Simulation summary

Q: What does PBEsol+DMFT give for Cr<sub>6</sub>AlP (chromium aluminum phosphide) (Pm-3)?
A: The maximum long-time d-shell magnetic moment in the paramagnetic phase is 0.158 μ_B and the maximum short-time (τ = 0) d-shell moment is 1.967 μ_B.

Q: What does r2SCAN+D3(BJ) give for the (11-20) surface of Zn<sub>2</sub>BeSe<sub>2</sub>Te (P3m1) (4.0 Å film)?
A: The E<sub>vac</sub> − E<sub>CBM</sub> is 2.83 eV.

Task: estimate the MS-PBEl result for the (100) surface of BaCa2Au2 (I4/mmm) (9.6 Å film) (remark: doubtful).
Answer: density of states within about 0.2 eV of the Fermi energy 0.680 states/eV per atom

Task: estimate the LDA result for Bi on the As site (BiAs) in ordered InP<sub>0.25</sub>As<sub>0.25</sub>Sb<sub>0.5</sub> (P3m1) (1 in 4) (remark: doubtful: it includes the strain energy of another functional's geometry).
Answer: substitution energy 0.56 eV

Q: What does HSE06 give for Sn on the As site (Sn<sub>As</sub>) (next to 3 As, 2 Mo and 1 V) in VMoAs<sub>4</sub> (vanadium molybdenum arsenide) (Cm) (1 in 24)?
A: The density of states within about 0.4 eV of the Fermi energy is 0.292 states/eV per atom.

Task: estimate the HSE06 result for the (100) surface of VPd intermetallic (Pnma) (13.8 Å film).
Answer: density of states within about 0.2 eV of the Fermi energy 0.491 states/eV per atom, spin polarization ratio near the Fermi energy -4.04 % and maximum local spin moment 2.542 μ_B

Task: estimate the r²SCAN result for a neutral Bi vacancy defect (VBi) (site 1 of 2) in ordered Cs<sub>0.5</sub>Rb<sub>0.5</sub>CaBi (P4mm) (24-atom cell).
Answer: computed widest DOS gap near the Fermi level E<sub>F</sub> 0.460 eV and computed energy of the lowest unoccupied state relative to the highest occupied state 0.107 eV

Task: estimate the SG4 result for the (001) surface of CuIn4 (P4/nbm) (5.8 Å film).
Answer: vacuum work function 3.94 eV

Task: estimate the HSE06 result for neutral antisite P on the As sublattice (PAs) in La<sub>6</sub>P<sub>3</sub>As<sub>2</sub>Bi (C2/m) (36-atom cell).
Answer: computed energy of the lowest unoccupied state relative to the highest occupied state 0.000 eV

Task: estimate the r2SCAN+SOC result for B on the Al site (BAl) in Zr<sub>5</sub>AlSn<sub>3</sub> intermetallic (P6<sub>3</sub>/mcm) (1 in 4).
Answer: density of states within about 0.4 eV of the Fermi energy 0.623 states/eV per atom

Task: estimate the r²SCAN result for PtTe5 (P2/m).
Answer: minimum nearest-neighbour distance 2.720 Å

Task: estimate the LDA result for a two-dimensional structure of Zr<sub>2</sub>NbTe<sub>6</sub> (zirconium niobium telluride) (C2/m) (2 layers).
Answer: vacuum work function 5.01 eV

Q: What does r2SCAN+D3(BJ) give for a neutral Ga vacancy defect (VGa) in Sc<sub>3</sub>GaO<sub>6</sub> (scandium gallium oxide) (Cmc2<sub>1</sub>) (40-atom cell)?
A: The net spin magnetization integrated over the cell is 3 μ_B and the maximum local spin moment is 0.734 μ_B.

Q: What does r²SCAN give for Hf<sub>5</sub>Bi<sub>4</sub> intermetallic (I4/m)?
A: The cell length a is 11.06 Å and the lattice constant c is 3.853 Å.

Task: estimate the GGA-PBEsol result for Sc<sub>4</sub>AsPSe<sub>2</sub> (P2/m).
Answer: density of states within about 0.4 eV of the Fermi energy 0.391 states/eV per atom and ΔH<sub>mix</sub> relative to Sc<sub>2</sub>AsSe (R-3m) and Sc<sub>2</sub>PSe (R-3m) 2.276 meV per atom

Q: What does HSE06 give for Cu on the Bi site (CuBi) in rhombohedral AlBiO<sub>3</sub> (R3c) (1 in 8)?
A: The cell length a is 5.325 Å, the lattice constant c is 13.36 Å and the change in average atomic volume is -1.251 %.

Q: What does r²SCAN give for Y<sub>4</sub>Au<sub>3</sub>Al intermetallic (Pmm2)?
A: The cell length a is 3.769 Å, the unit cell dimension b is 4.573 Å and the lattice constant c is 11.17 Å.

Q: What does HISS give for the (001) surface of CuPtBiS<sub>3</sub> (copper platinum bismuth sulfide) (P2<sub>1</sub>2<sub>1</sub>2<sub>1</sub>) (12.5 Å film)?
A: The computed smallest direct gap is 1.950 eV.

Q: What does SevenNet-l3i5 (machine-learned potential) give for Co<sub>2</sub>Pd<sub>3</sub>Ni<sub>2</sub> intermetallic (R3m)?
A: The average volume per atom is 13.1 A^3/atom.

Task: estimate the HSE06 result for the (11-20) surface of BaPdO<sub>3</sub> (barium palladium oxide) (P6<sub>3</sub>mc) (5.7 Å film).
Answer: computed band-gap energy 3.18 eV

Q: What does r²SCAN give for the (010) surface of AlGa<sub>2</sub>PAs<sub>2</sub> (Imm2) (11.9 Å film)?
A: The E<sub>surf</sub> is 0.70 J m⁻².

Task: estimate the GGA-PBEsol result for the (10-10) surface of Be2Re (P63/mmc) (7.5 Å film).
Answer: mean nearest-neighbor separation 2.245 Å, z<sub>max</sub> − z<sub>min</sub> of the slab's atomic positions 6.389 Å and minimum nearest-neighbour distance 2.064 Å

Task: estimate the r²SCAN result for Y8C3NS4 (R-3m).
Answer: cell length a 7.389 Å and lattice constant c 18.94 Å

Task: estimate the r²SCAN result for the (110) surface of PdAl intermetallic (P2<sub>1</sub>3) (3.4 Å film).
Answer: E<sub>surf</sub> 1.75 J m⁻²